Computed values

| compound | symmetry | case | functional | remark | result |
|---|---|---|---|---|---|
| gaseous Zr(OiPr)3 | - | name: triisopropoxozirconium | ωB97M-V//ωB97X-D3(BJ) | - | E(cation, optimized) − E(cation, neutral geometry) -0.31 eV; anion energy change on optimisation from the neutral molecule's geometry -0.04 eV |
| AlF2(a) → AlF(a) + F(a) on the Rh(211) facet | - | - | optB88-vdW//rev-vdW-DF2 | the same calculation in rev-vdW-DF2 missed its lab check | barrier height from the adsorbed reactant to the transition state 0.79 eV |
| amorphous InGaZnO4 with 6.9 OH per nm² | - | surface Ga atom (bonded to 4 O, and to N of the adsorbate; 0.8 Å below the adsorbate-free surface's top heavy atom) beside reacted Sn(NMe2)4 (turned into C8H25N4Sn (with H from the slab, on Ga and O)), coverage 0.86 per nm² | HSE06 ΔSCF on r2SCAN+rVV10 geometries | its lab check passed, but had no case like this; one small patch, and a learned potential made the glass; the surface is metastable, as it has a lower form; other products may be lower | Ga 2p3/2 chemical shift referenced to the substrate's own Ga 2p3/2 line 0.36 eV |
| Ta at the (11-22)[1-100] symmetric tilt grain boundary in hcp Ru | - | 1.06 solute atoms per nm² | RPBE | the same calculation in r2SCAN missed its lab check | segregation energy at the most favorable segregation site, referenced to the lowest-energy bulk Ru site (negative means segregation is favorable) -0.33 eV |
| non-crystalline HfO2 with 6.7 surface OH groups per square nanometer | - | dichlorobis(cyclopentadienyl)hafnium adsorbed on a full inhibitor layer of acetic acid (bound by AcOH + OH* → C2H3O2* + H2O; 6.7 per nm²), 10 Pa gas pressure, 1.19 nm² cell | transition-state theory on rev-vdW-DF2//r2SCAN+rVV10 | not checked against measurements; one patch of a glass that a learned potential made; with estimated vibrations | base-10 logarithm of the equilibrium fractional coverage of the intact adsorbate at 250 °C, without reactions -6.7 |
| alpha-quartz SiO2 | P3221 | O monovacancy, charge +1, spin 1/2, about C1 symmetry, nucleus: O with 2 Si at 1.61 to 1.62 Å, 3.47 Å from the atom with the most spin | HSE06 | this charge is never the stable one | isotropic part of the ¹⁷O hyperfine tensor -2.84 MHz; oxygen-17 anisotropic hyperfine constant b, defined by A∥ = a + 2b -0.36 MHz; nuclear quadrupole coupling constant of ¹⁷O -5.40 MHz; asymmetry parameter of the electric-field-gradient (EFG) tensor 0.21; integrated spin magnetization in the atom's Voronoi volume 0.002 electrons; atomic p spin population ρp (PAW sphere) 0.001 electrons |
| ZnTe | F-43m | intrinsic stacking fault on (111), with 2×10²⁰ free electrons per cm³ | r²SCAN | not checked against measurements | planar fault energy 23.0 mJ/m² |
| Si(111), with one H on each top Si atom | - | etch step (*Si)3Si• + CF3I(g) → (*Si)3SiI + CF3(g) (the dangling bond taking I from CF3I), 1.15 nm² cell | HSE06-D3(BJ)//r2SCAN+rVV10 | not checked against measurements | energy change on adsorption of the intact reactant (negative if bound) -0.40 eV; overall reaction energy (isolated reactants to isolated products) -0.86 eV; energy of reaction from infinitely separated reactants to surface-bound products prior to desorption -0.98 eV; desorption energy of the gas-phase product 0.12 eV |
| Au/W(110) (single adatom) | - | - | GGA-PBEsol | the same calculation in r2SCAN+rVV10 missed its lab check on metal adatoms | E_ads (vs. isolated atom, negative = bound) -4.143 eV |
| C11b MoSi2 | - | Rh on the Mo site | r²SCAN | not checked against measurements | P_min, lowest principal value of the elastic dipole tensor Pij (P > 0 for expansion) -4.9 eV; intermediate eigenvalue of the elastic dipole tensor (positive for lattice expansion) 0.8 eV; largest principal value of the elastic dipole tensor (positive for lattice expansion) 0.8 eV |
| amorphous In-Zn mixed oxide with a molar In-to-Zn ratio of 1:3 | - | Zn atom (bonded to 4 O; 2.90 Å from the defect) at interstitial H (charge +1; as a hydroxyl; nearest metals Zn at 2.4 Å, Zn at 2.4 Å, Zn at 2.5 Å, Zn at 2.9 Å and Zn at 2.9 Å) | LAK on r2SCAN geometries | such values missed their lab check; a learned potential made the glass | C_Q(⁶⁷Zn) 33.4 MHz |
| amorphous oxide with a metal composition of In:Ga:Zn = 3:1:2 | - | O atom (bonded to 3 In and 1 Zn; 2.59 Å from the defect) at an O vacancy holding one H (charge +1; as H on metal; the missing O was bonded to 3 In; nearest metals In at 2.0 Å, In at 2.3 Å, In at 2.5 Å, Zn at 3.6 Å and In at 3.7 Å) | r²SCAN | not checked against measurements; a learned potential made the glass; without the cell's charged background, about 0.2 eV higher per unit of positive charge; with the core hole its sign may differ | O 1s binding energy shift in the initial-state approximation, relative to the O mean in the pristine film 0.10 eV; initial-state ΔBE(O 1s) vs. the same atom without the defect 0.33 eV |